DFT results

At the r²SCAN+U level, LaMoO3 [Pnma, No. 62] (temperature: 300) shows a Γ_4ph/Γ_total of heat-carrying phonons at room temperature (r2SCAN+U, BTE) of 7.9 % and a mean free path at which the normalized cumulative κph reaches 0.5 at room temperature in r²SCAN+U BTE calculations of 46.2 nm.
At the r²SCAN+U level, Gd3CuO6 [P-1, No. 2] (temperature: 300, grain: 50) shows a Γ_4ph/Γ_total of heat-carrying phonons at room temperature (r2SCAN+U, BTE) of 13.4 %, a mean free path at which the normalized cumulative κph reaches 0.5 at room temperature in r²SCAN+U BTE calculations of 19.1 nm and a proportion of r2SCAN+U κ_lat remaining with grain-boundary scattering in 50 nm grains at room temperature of 66.2 %.